1. LiAgCrO$_{4}$ in No. 82: HSE06 calculated direct band gap 3.271 eV
2. La$_{5}$KS$_{8}$ in No. 82: PBEsol (remark: doubtful) reciprocal of the direction-averaged inverse hole effective mass 0.768 m₀
3. Al4NAsSb2 in P3m1: r2SCAN volume per atom 22.5 Å³/atom
4. monoclinic carbon tetrabromide: r2SCAN+D3(BJ) electron band mass 2.94 m₀
5. Sr$_{2}$PtCoSi$_{2}$ in No. 115, (001)-plane biaxial strain: +1.6%: r2SCAN volume per atom 24.1 Å³/atom
6. Ni$_{5}$Cu$_{3}$ in No. 166: MVS (remark: doubtful) net spin moment 0.39 Bohr magnetons per atom
7. LaWO$_{4}$ in No. 65: r2SCAN-L volume per atom 14.5 Å³/atom
8. ordered Zr$_{0.5}$Ti$_{0.5}$Se$_{2}$ in No. 10, (001)-plane biaxial strain: -1%: r2SCAN+rVV10 density of electronic states g(E) within roughly 0.2 eV on either side of the Fermi level 0.098 states/eV per atom
9. Cs$_{2}$NaCrI$_{6}$ in No. 164: LAK (remark: doubtful: it includes the strain energy of another functional's geometry) ΔH$_{f}$ -1.43 eV/atom
10. alpha-silver gallium oxide in No. 166, under uniaxial strain of +1.6% in the [0001] direction, other dimensions fixed: HSE06 (remark: doubtful) reciprocal of the direction-averaged inverse hole effective mass 0.707 m₀
11. scandium thiophosphate (ScPS$_{4}$) in No. 2, (001)-plane biaxial strain: -0.75%: rMS-RPBEl electron band mass 1.02 m₀
12. MnIrP in No. 189: PBEsol+DMFT highest long-lived on-site d-electron moment in the paramagnetic (PM) phase 3.256 μB, highest instantaneous on-site magnetic moment of the d electrons 3.472 μB
13. GaAl3N2Sb2 in Pm: LDA (VWN) calculated band gap 0.00 eV
14. TaW4MoN6 in P-6m2, +1.5% biaxial strain in the (11-20) plane: r2SCAN strain perpendicular to the (11$\bar{2}$0) plane -0.963 %
15. Ba$_{4}$CuO$_{5}$ in No. 87: BEEF-vdW max. atomic spin moment m$_{s}$ 0.507 μB
16. Ni$_{2}$Cu$_{7}$ in No. 71: MACE-MPA-0 (machine-learned potential) G$_{H}$ 55.27 GPa, Young's modulus (Voigt–Reuss–Hill average) 147.1 GPa, Poisson's ratio (Voigt–Reuss–Hill average) 0.330, polycrystalline P-wave velocity 4.970 km s⁻¹, v$_{t}$ (polycrystal) 2.502 km s⁻¹, θ$_{D}$ from the mean sound velocity 367.4 K
17. Ta$_{5}$VRhNi in No. 1, P1 ordering, 58% unlike pairs: HISS (remark: doubtful: it includes the strain energy of another functional's geometry) ΔE relative to the Pmm2 configuration 0.294 meV per atom
18. Ga$_{4}$Al$_{4}$P$_{5}$As$_{3}$ in No. 25: r2SCAN volume per atom 21.2 Å³/atom
19. WV$_{2}$Ge$_{2}$Si$_{4}$ in No. 12: r2SCAN mean bond length between the V site and its 10 nearest neighbours 2.604 Å
20. RuPd3Ir2Si3 in Cm: PET-OMat-S (machine-learned potential) ΔH$_{f}$ -0.51 eV/atom
21. MnSnPb in No. 46: PBEsol+DMFT highest long-lived on-site d-electron moment in the paramagnetic (PM) phase 2.835 μB, highest instantaneous on-site magnetic moment of the d electrons 3.165 μB
22. Ru$_{3}$Ni$_{5}$ in No. 65: MACE-MPA-0 (machine-learned potential) bulk elastic modulus 230 GPa
23. GaAl$_{3}$As$_{2}$P$_{2}$ in No. 6, -4.5% [010] uniaxial strain: r2SCAN calculated band gap 1.30 eV
24. Zn4TeSSe2 in Cm, +1.2% uniaxial strain along [010]: HSE06@PBE calculated band gap 1.82 eV